Simulation summary

compound  system  theory  remark  result
m-zirconia  tin atom occupying a zirconium lattice site (Sn_Zr), charge +1, spin 1/2, about C1 symmetry, nucleus: Zr with 7 O at 2.04 to 2.25 Å, 2.22 Å from the atom with the most spin  DD-PBE0 on HSE06 geometries  the isotropic part lacks core polarization  ⁹¹Zr anisotropic hyperfine coupling constant b (A∥ = a + 2b) 0.45 MHz
methylated amorphous SiO2 with 2.8 Si-CH3/nm² and 1.4 OH/nm² (model of SiOCH)  full inhibitor layer of butyltrihydroxysilane (bound by Si(nBu)(OH)3 → SiC4H11O3* + H*, opening a bond of the surface), 2.8 molecules per nm² in a 1.45 nm² surface cell  r2SCAN+rVV10  one patch of a glass that a learned potential made; the slab may have a lower form  highest occupied Kohn-Sham eigenvalue of the slab, measured from the vacuum level -7.03 eV; conduction-band edge of the slab with respect to the vacuum level -1.71 eV
Cl–I pair (neutral atoms, isolated)  lowest state found, φ defined by V(r) = (Z_1Z_2e²/4πε_0r)φ(r)  scalar-relativistic r2SCAN  not checked against measurements  ratio of the interatomic potential to the unscreened nuclear Coulomb repulsion at 2 Å -0.000166; ratio of the interatomic potential to the unscreened nuclear Coulomb repulsion at 2.2 Å -0.000387
low-density amorphous InGaZnO4 (5.53 g/cm³)  Ga atom (bonded to 4 O; 3.70 Å from the defect) at interstitial H (charge +1; as a hydroxyl; nearest metals Zn at 2.4 Å, Zn at 2.4 Å, Zn at 2.4 Å, Ga at 2.4 Å and In at 2.7 Å)  r2SCAN  such values missed their lab check; a learned potential made the glass  NQCC C_Q for Ga-71 24.6 MHz; electric-field-gradient (EFG) asymmetry η 0.27
GaN (P63mc) with Be on 6.25% of the Ga sites (2.7×10²¹ cm⁻³)  periodic array of neutral dopants, at the undoped r2SCAN lattice, no spin-orbit coupling  HSE06 on r2SCAN geometries  this method missed its lab check  hole optical mass 1.29 m₀; ω_p (unscreened) 1.72 eV
CH3C adsorbed on Si-terminated TiSi(210) (axes b < c < a)  -  r2SCAN+rVV10//rev-vdW-DF2  the same calculation in rev-vdW-DF2 missed its lab check  energy of formation from CH4(g) and H2(g) 1.85 eV
Si(001)-(2×1):H surface (termination intact outside the sites involved)  band of the symmetric Si-H stretch of SiH2 bonded to Cl and Sn (one mode per cell) at the reacting site after the step SiH2Cl2(g) → SiH2Cl* + Cl* (at the two atoms of one dimer (bare Si and bare Sn)), 2.4 nm² surface cell  PBEsol  the product may have lower forms  harmonic vibrational wavenumber ν̃ 2134 cm-1
silicon-rich hydrogenated amorphous silicon nitride (SiN:H) with 13% H (modelled as Si52N56H16)  reaction Si-Si + H2O → Si-OH + H-Si of one molecule with one Si-Si bond, at one 2.26 Å bond picked for a low transition state, with the attacked Si bonded to 3 N and 1 Si, and the leaving Si to 3 N and 1 Si at angles of 96°, 109° and 122° to the bond  r2SCAN+rVV10  this method missed its lab check on reaction energies; the glass is a bond-switching model  change in Gibbs free energy on reaction at 1 bar per gaseous species and 25 °C -0.80 eV; change in Gibbs free energy on reaction at 1 bar per gaseous species and 400 °C -0.19 eV; change in Gibbs free energy on reaction at 1 bar per gaseous species and 900 °C 0.58 eV
transition state of the gas-phase ligand exchange Si(CH3)3(N(CH3)2) + BH3 → SiH(CH3)3 + BH2N(CH3)2  singlet reaction channel  ωB97X-D3(BJ)  -  magnitude of the imaginary wavenumber 153 cm-1; Si–B bond length (additional bond between the reactants) 2.35 Å; Mayer bond order of the additional Si–B bond between the two reactants 0.25; Hirshfeld fragment charge (first reactant) 0.16 e
bcc Mo(110) / Os2Al3-type Os2Al3(110) junction  from bottom to top, interface supercell of 13:3 surface cells, strain no more than 1.9%, close-packed rows 2° off those of the crystal before  PBEsol + Landauer transport  the same calculation in r2SCAN missed its lab check on sharp joins of pure metals; an idealized interface  area-specific resistance 2.57 fΩ m²; mean probability of electron backscattering into the lower Mo for incidence from that side 78.2 %; average reflection probability of electrons arriving from the overlying Os2Al3 54.3 %; Landauer conductance per unit cross-sectional area 0.2582 ×10¹⁵ S/m²
HfF4 on clean Cu2O(111)  molecular adsorption, coverage 0.81 nm⁻²  ωB97M-V//r2SCAN+rVV10  not checked against measurements; distant slab atoms move, so it may depend on the cell's size; the surface is metastable, as it has a lower form  energy of adsorption, negative when adsorption is favorable -2.65 eV
Si3≡Si• dangling bond near the Si2N2O/Si(001) interface  1.0 Å into the Si from interface 2, total charge 0, reaction: Si-H + H2O → Si-OH + H2  HSE06 + transition-state theory with a kT/h prefactor  one path at one site in one model; not checked against measurements  log10 of the ZPE-corrected forward rate constant in s⁻¹ at 125 °C -0.9; log10 of the ZPE-corrected forward rate constant in s⁻¹ at 400 °C 5.0; log10 of the ZPE-corrected reverse rate constant in s⁻¹ at 125 °C -1.7; log10 of the ZPE-corrected reverse rate constant in s⁻¹ at 400 °C 4.5